First-principles data

Calculations on Fe2RhCo2NiGa2 (P-4m2) with DFT-PBEsol (remark: without LO-TO splitting) yield a top zone-centre optical mode of 283 cm^-1. Calculations on Mn2PtPd (Pmmm) with AM05 (remark: not the ground state; doubtful: it includes the strain energy of another functional's geometry) yield a formation energy from the elements of -0.1 eV/atom. Calculations on Pt5PbP (P4/mmm) with DFT-PBEsol yield a density of states within about 0.2 eV of the Fermi energy of 0.354 states/eV per atom. Calculations on TiNb5Ge3 (R3) with DFT-PBEsol yield a formation energy from the elements of -0.1 eV/atom.